AlGa3N6Sc2 (No. 65) / EV93 (remark: doubtful) / average high-frequency dielectric constant: 8.432 / zero-frequency electronic refractive index (directional average): 2.904